formula, space group, case, method, calculated minimum direct energy gap [eV]
Be2C, "Fm-3m, No. 225", at 10 GPa, GW (G0W0@PBE), 5.415